{"compound": "α-Al2O3", "space_group": "R-3c", "system": "C on Al's site next to a vacancy of Al, charge -1, spin 1/2, about C1 symmetry, nucleus: Al with 6 O at 1.84 to 1.98 Å, 1.87 Å from the atom with the most spin", "method": "hybrid DFT (HSE06)", "remark": "the isotropic part lacks core polarization", "smallest-magnitude principal component of A(²⁷Al) [MHz]": -16.4, "²⁷Al principal hyperfine constant A_ii (middle in magnitude) [MHz]": -20.4, "principal ²⁷Al hyperfine coupling of largest magnitude [MHz]": -20.7}